Simulation summary

| formula | space group | system | method | weighted surface energy γ̄ (Wulff shape) [J/m²] | percentage area of the main crystallographic form in the equilibrium habit [%] | degree of flatness of the equilibrium particle shape | elongation of the crystal's equilibrium form | sphericity of the equilibrium crystal shape | nanoparticle formation energy (size 5 nm) [eV atom⁻¹] |
|---|---|---|---|---|---|---|---|---|---|
| LiIr | P-6m2 | face: (0 0 1) | DFT (r2SCAN) | 1.74 | 38 | 1.23 | 1 | 0.95 | -0.075 |
| CsTi4O8 | C2/m | - | DFT (r2SCAN) | 0.51 | 45 | 2.35 | 1.52 | 0.76 | -3.106 |
| 2H-NbTe2 | P63/mmc | - | r2SCAN+rVV10 | 0.37 | 56 | 3.12 | 1 | 0.75 | -0.442 |
| MgHgTe2 | F-43m | - | r2SCAN+rVV10 | 0.37 | 86 | 1 | 1 | 0.93 | -0.483 |